DFT results

Al₃Nb [I4/mmm], Nb randomly substituted for Al, D022 structure, 6.2 per 100 lattice sites, or 8% of the Al sites by GGA-PBEsol => minimum Nb–Nb nearest-neighbor distance 2.57 Å, closest Nb···Al contact 2.65 Å, minimum Al–Al nearest-neighbor distance 2.66 Å
NbSi2 [P6222], randomly placed Si vacancies, 3.2 per 100 lattice sites, or 5% of the Si sites by GGA-PBEsol => minimum Nb–Nb nearest-neighbor distance 3.16 Å, closest Nb···Si contact 2.56 Å, minimum Si–Si nearest-neighbor distance 2.48 Å